[DD-r2SCAN] magnesia, lithium-sodium pair (LiMg–NaMg), ground-state configuration in each charge state (remark: the supercell may bias an open shell's anisotropy; not checked against measurements): lowest (most negative or least positive) strain derivative of the formation energy among defect orientations, (001) biaxial tension, charge state -1, Fermi level at the valence band maximum = -111 meV/%, maximum dE_f/dε over defect orientations for biaxial tensile strain in the (001) plane, q = -1, E_F at the VBM = -86 meV/%, minimum ∂E_form/∂ε over orientations, uniaxial tension along [110] with lateral relaxation, charge state -1, Fermi level at E_v = -67 meV/%, max ∂E_form/∂ε for [110] uniaxial stress, tension positive, maximum taken over orientations, charge state q = -1, ε_F = VBM = -22 meV/%
[r²SCAN] hexagonal lanthanum(III) oxide (#164), yttrium-vacancy pair (YLa–VO), ground-state configuration in each charge state (remark: the supercell may bias an open shell's anisotropy; not checked against measurements): change in formation energy per unit tensile biaxial strain in the (001) plane for charge state +1 with the Fermi level at the valence band maximum = 34 meV/%, minimum ∂E_form/∂ε over orientations, uniaxial tension along [100] with lateral relaxation, charge state +1, Fermi level at E_v = 1 meV/%, max ∂E_form/∂ε for [100] uniaxial stress, tension positive, maximum taken over orientations, charge state q = +1, ε_F = VBM = 17 meV/%